Computed values

HSE06 run on silicon-I, Sb_Si-N_i associate, charge +1, spin 1/2, about Cs symmetry, nucleus: Si with 3 Si at 2.34 to 2.36 Å and 1 Sb at 2.66 Å, 5.89 Å from the atom with the most spin (remark: sensitive to the k-mesh; the isotropic part lacks core polarization) finished: ²⁹Si principal hyperfine coupling constant (smallest in magnitude) = -64.0 MHz, ²⁹Si hyperfine parameter A2 (principal values ordered by magnitude) = -64.7 MHz, ²⁹Si principal hyperfine coupling constant of largest magnitude = -103 MHz